| crystal | system | theory | remark | result |
|---|---|---|---|---|
| adsorbed N(CH$_3$)$_3$ on the Al/Ru-terminated (110) surface of RuAl | lateral cell area: 1.01 nm² | optB88-vdW//rev-vdW-DF2 | not checked against measurements | integral adsorption energy per adsorbate at 1.0 nm⁻² (negative if bound) -1.16 eV; integral adsorption energy per adsorbate at 2.0 nm⁻² (negative if bound) -1.12 eV |
| adsorbate layer of AlCl on NiAl(100) with Al termination | lateral cell area: 1.0 nm² | optB88-vdW//rev-vdW-DF2 | not checked against measurements | integral adsorption energy per adsorbate at 1.0 nm⁻² (negative if bound) -2.63 eV; integral adsorption energy per adsorbate at 3.0 nm⁻² (negative if bound) -2.44 eV; integral adsorption energy per adsorbate at 4.0 nm⁻² (negative if bound) -2.39 eV; integral adsorption energy per adsorbate at 5.0 nm⁻² (negative if bound) -2.32 eV; integral adsorption energy per adsorbate at 6.0 nm⁻² (negative if bound) -2.25 eV; integral adsorption energy per adsorbate at 7.0 nm⁻² (negative if bound) -2.20 eV |
| adlayer of vtms on Al/Cu-terminated η2-CuAl(001) (axes b < c < a) | 1.23 nm² cell, vtms: vinyltrimethylsilane, SiC5H12 | r²SCAN+rVV10//rev-vdW-DF2 | not checked against measurements | integral adsorption energy per adsorbate at 0.8 nm⁻² (negative if bound) -1.67 eV; integral adsorption energy per adsorbate at 1.6 nm⁻² (negative if bound) -1.67 eV; integral adsorption energy per adsorbate at 2.4 nm⁻² (negative if bound) -1.56 eV; integral adsorption energy per adsorbate at 3.2 nm⁻² (negative if bound) -1.19 eV |
| CO/θ-CuAl$_2$(101) (Al/Cu-terminated) | lateral cell area: 1.41 nm² | optB88-vdW//rev-vdW-DF2 | not checked against measurements; at best metastable in rev-vdW-DF2; a forced packing, past saturation | integral adsorption energy per adsorbate at 15.6 nm⁻² (negative if bound) -0.53 eV |